Calculated properties

Within r²SCAN+rVV10, a free-standing (110) slab of polar orthorhombic (Pca21) ZrO2 with 8 cation layers (polar along c, each face carrying 5 H2O per 37 Å² surface cell) (remark: not checked against measurements) is found to have a mean bond length of OH bound to 3 cations (at the surface) of 2.26 Å, a mean Bader charge of OH bound to 3 cations (at the surface) of -0.69 e, a mean Bader charge of H2O bound to no cations (at the surface) of -0.01 e, a mean bond length of H2O bound to 1 cation (at the surface) of 2.22 Å and a mean Bader charge of H2O bound to 1 cation (at the surface) of -0.01 e. a freestanding (110)-oriented monoclinic Hf0.5Zr0.5O2 (P21/c) thin film with a thickness of 8 cation layers (Hf/Zr alternating plane by plane, after adsorption of 5 H2O per side per 38 Å² cell) was studied in r²SCAN+rVV10 (remark: not checked against measurements; some molecules are loosely bound and turn easily; sensitive to the arrangement of H), where its mean bond length of OH bound to 3 cations (at the face with the lower vacuum level) equals 2.26 Å, its mean Bader charge of OH bound to 3 cations (at the face with the lower vacuum level) equals -0.70 e, its mean Bader charge of H2O bound to no cations (at the face with the lower vacuum level) equals 0.00 e, its mean bond length of H2O bound to 1 cation (at the face with the lower vacuum level) equals 2.21 Å and its mean Bader charge of H2O bound to 1 cation (at the face with the lower vacuum level) equals -0.01 e.